According to LAK + Landauer transport, Mo at the Σ5 (310)[001] symmetric tilt grain boundary in bcc W (substituting for W, 3.15 solute atoms per nm²) (remark: the same calculation in r2SCAN missed its lab check on pure metals' clean boundaries; may not be converged) has a change in specific resistance relative to the clean grain boundary of -0.050 fΩ m², a specific resistance of 1.23 fΩ m², a mean electron reflectance of 48.5 % and a ballistic Landauer conductance per unit area of 0.3943 ×10¹⁵ S/m².